Calculated properties

| crystal | space group | case | functional | remark | result |
|---|---|---|---|---|---|
| a-SiO2 carrying 2.1 trimethylsilyloxy groups and 2.1 OH per square nanometre | - | surface O atom (bonded to H and Si, and to Hf of the adsorbate; 3.3 Å below the adsorbate-free surface's top heavy atom; one of 2 alike) beside intact adsorbed HfF4, coverage 0.69 per nm² | r2SCAN on r2SCAN+rVV10 geometries | one small patch, and a learned potential made the glass; the surface is metastable, as it has a lower form | Bader charge on O in the ground state -1.47 e; q_Bader(O) with the core hole (hole charge included) -1.03 e; difference between the highest and lowest initial-state O 1s shifts of like atoms 0.25 eV |
| hafnon (hafnium silicate) | - | complex formed by a substitutional F impurity at the O site and the O vacancy (F_O–V_O), charge +3 | DFT (r2SCAN) | - | O Bader charge (mean of 2 atoms, 1.7 Å from defect centre) -1.48 e; Q_Si (Bader, single atom at r = 1.8 Å from the defect centre) 3.17 e; Q_Hf (Bader, single atom at r = 3.0 Å from the defect centre) 2.78 e; Q_O (Bader, single atom at r = 3.1 Å from the defect centre) -1.60 e; Q_Hf (Bader, single atom at r = 3.1 Å from the defect centre) 2.74 e; Bader charge on a single O atom at 3.2 Å from the defect centre, the lower of 2 distinct values there -1.60 e |
| monoclinic hafnium oxide | P21/c, No. 14 | complex formed by a substitutional Sn impurity at the Hf site and a substitutional Ta impurity at the Hf site (Sn_Hf–Ta_Hf), charge +1 | DFT (r2SCAN) | - | Q_O (Bader, single atom at r = 1.1 Å from the defect centre) -1.26 e; Q_O (Bader, single atom at r = 1.5 Å from the defect centre) -1.30 e; Q_O (Bader, single atom at r = 2.5 Å from the defect centre) -1.25 e; Q_O (Bader, single atom at r = 2.6 Å from the defect centre) -1.33 e; O Bader charge (mean of 2 atoms, 2.8 Å from defect centre) -1.34 e; Q_O (Bader, single atom at r = 3.0 Å from the defect centre) -1.26 e |
| hydroxylated monoclinic ZrO2(001), with 7.5 bridging OH per nm² | - | surface O atom (bonded to 2 Zr, and to Al of the adsorbate; 0.6 Å below the adsorbate-free surface's top heavy atom) beside the adsorbed product of the step O-H* + AlMe2Cl → O-AlMeCl* + CH4, coverage 0.93 per nm² | r2SCAN on r2SCAN+rVV10 geometries | the product may have lower forms | Bader charge on O in the ground state -1.45 e; q_Bader(O) with the core hole (hole charge included) -0.87 e |
| Pt(111), with a quarter layer of O in fcc hollows (2×2) | - | surface O atom (bonded to 3 Pt, and to Si of the adsorbate; 0.2 Å above the adsorbate-free surface's top heavy atom) beside reacted SiMe3Cl (split into C3H9Si (on O) and Cl (on Pt)), coverage 0.94 per nm² | r2SCAN on r2SCAN+rVV10 geometries | other products may be lower | Bader charge on O in the ground state -1.18 e; q_Bader(O) with the core hole (hole charge included) -0.83 e |
| (0001)-oriented hexagonal La2O3 with a hydroxylated surface carrying 10.0 OH sites per nm² | - | surface O atom (bonded to 2 H and 2 La; donating an H bond to Cl, donating an H bond to O; 0.2 Å above the adsorbate-free surface's top heavy atom) beside intact adsorbed MoO2Cl2, coverage 0.83 per nm² | r2SCAN on r2SCAN+rVV10 geometries | one of several forms of this termination; the surface is metastable, as it has a lower form; partly dissociated, with a bond stretched by over 18%; a bond of the surface opens; a little less sure, as it converged slowly | q_Bader(O) with the core hole (hole charge included) -0.86 e |
| monoclinic HfO2(001) film with Ti3AlC(001) top and bottom electrodes | - | O atom (bonded to 1 Al at 1.86 Å and 2 Hf at 2.03 to 2.08 Å; 3.1 Å from the defect's centre; 2.0 Å into the monoclinic HfO2(001) from the electrode's outer plane) at Si on Ti's site (in the electrode's outer plane) in a stack | DFT (r2SCAN) | one small model of the interface; atoms move off their sites; the stack's own moments are left out | Bader charge on O in the ground state -1.54 e; number of screening electrons drawn onto the core-hole atom in states within roughly 1 eV of the Fermi energy -0.01 |
| (111) face of TiN with a full O adlayer, one-third H-capped, occupying the positions of the missing next N layer | - | surface O atom (bonded to 3 Ti, and to Hf of the adsorbate; 0.2 Å above the adsorbate-free surface's top heavy atom) beside reacted Hf(NEtMe)4 (turned into C12H35HfN4 (with H3 from the slab, on O)), coverage 0.62 per nm² | r2SCAN on r2SCAN+rVV10 geometries | an idealized termination; other products may be lower | Bader charge on O in the ground state -1.35 e |